Simulation summary

Within LAK on r²SCAN geometries, SiC (polytype 3C, space group F-43m, dopant Bi, C-site dopant occupancy 3.7%, concentration 1.8×10²¹ cm⁻³) (periodic dopants in the neutral charge state, lattice vectors of the r2SCAN-relaxed undoped host, spin-orbit effects omitted) (remark: not checked against measurements; the valence band edge is ill-defined) is found to have a theoretical mean energy of the Bi p level in the gap (above the valence band edge) of 0.43 eV, a theoretical bottom of the Bi p level in the gap (above the valence band edge) of -0.72 eV, a theoretical top of the Bi p level in the gap (above the valence band edge) of 1.07 eV, an occupancy of the Bi p level in the band gap of 100 % and a share on Bi of the Bi p level in the gap of 31 %. Within HSE06 on r²SCAN geometries, 4H-SiC (P63mc) with a substitutional Bi concentration of 1.0×10²¹/cm³ (2.08% of C lattice sites) (uncharged dopants in a regular array, each on a hexagonal site next to 4 silicon atoms, r2SCAN lattice as before doping, 3m symmetry at the dopant, SOC ignored) (remark: not checked against measurements; another form is close in energy, and other methods may prefer it; the valence band edge is ill-defined) is found to have a theoretical mean energy of the Bi p level in the gap (above the valence band edge) of 0.18 eV, a theoretical bottom of the Bi p level in the gap (above the valence band edge) of 0.09 eV, a theoretical top of the Bi p level in the gap (above the valence band edge) of 0.31 eV, an occupancy of the Bi p level in the band gap of 100 % and a share on Bi of the Bi p level in the gap of 29 %.